First-principles data

LC-ωPBE-D3(BJ)/SMD//B3LYP-D4 with no outer waters and a literature proton hydration energy predicts that [Ga(H2PO4)(H2O)5]²⁺(aq) ⇌ [Ga(H2PO4)(OH)(H2O)4]⁺(aq) + H⁺(aq) (ligand, in any protonation state: phosphate) (remark: the same calculation in ωB97M-V/SMD missed its lab check; the method's mean absolute error on like measurements is 4.1 log units) has a negative base-10 logarithm of the acid dissociation constant at 25 °C of 0.7.
ωB97M-V/SMD//B3LYP-D4 with no outer waters and a literature proton hydration energy gives the dissociation of [CuO(H2O)4]⁺ into [Cu(OH)3(H2O)], H2O and H⁺ in water (remark: this method missed its lab check; the method's mean absolute error on like measurements is 4.1 log units) a negative base-10 logarithm of the acid dissociation constant at 25 °C of 2.2 and a standard reaction Gibbs energy at 25 °C of 12.6 kJ/mol.
ωB97M-V/SMD//B3LYP-D4 with no outer waters and a literature proton hydration energy predicts that the ionization of the monoanion [MoO3F(H2O)]⁻ to the dianion [MoO3F(OH)]²⁻ and H⁺ in aqueous media (remark: this method missed its lab check; the method's mean absolute error on like measurements is 4.1 log units) has a negative base-10 logarithm of the acid dissociation constant at 25 °C of 10.2 and a standard reaction Gibbs energy at 25 °C of 58.1 kJ/mol.
LC-ωPBE-D3(BJ)/SMD//B3LYP-D4 with no outer waters and a literature proton hydration energy gives the dissociation of [CeCl2(H2O)7]⁺ into [CeCl2(OH)(H2O)5], H2O and H⁺ in water (remark: the same calculation in ωB97M-V/SMD missed its lab check; the method's mean absolute error on like measurements is 4.1 log units) a negative base-10 logarithm of the acid dissociation constant at 25 °C of 9.8.
ωB97M-V/SMD//B3LYP-D4 with 12 explicit outer waters plus a DLPNO-CCSD(T) correction found without them gives the aqueous equilibrium [SnF2(H2O)] ⇌ [SnF2(OH)]⁻ + H⁺ (remark: the same calculation in ωB97M-V/SMD missed its lab check; the method's mean absolute error on like measurements is 1.9 log units) a negative base-10 logarithm of the acid dissociation constant at 25 °C of 5.8.
ωB97M-V/SMD//B3LYP-D4 with 12 explicit outer waters plus a DLPNO-CCSD(T) correction found without them predicts that the aqueous-phase H⁺ dissociation step from C3H6NO2S⁻ to C3H5NO2S²⁻ (ligand, in any protonation state: L-cysteinate) (remark: the method's mean absolute error on like measurements is 1.0 log units) has a negative base-10 logarithm of the acid dissociation constant at 25 °C of 10.9.
ωB97M-V/SMD//B3LYP-D4 with 12 explicit outer waters plus a DLPNO-CCSD(T) correction found without them predicts that [Ga(OH)(H2O)5]²⁺(aq) ⇌ [Ga(OH)2(H2O)4]⁺(aq) + H⁺(aq) (remark: the same calculation in ωB97M-V/SMD missed its lab check; the method's mean absolute error on like measurements is 1.9 log units; a structure keeps a stray imaginary mode) has a negative base-10 logarithm of the acid dissociation constant at 25 °C of 3.7.
ωB97M-V/C-PCM//B3LYP-D4 with no outer waters and a literature proton hydration energy predicts that [Pd(OH)2(H2O)4]²⁺(aq) ⇌ [Pd(OH)3(H2O)3]⁺(aq) + H⁺(aq) (remark: the same calculation in ωB97M-V/SMD missed its lab check) has a negative base-10 logarithm of the acid dissociation constant at 25 °C of -16.4.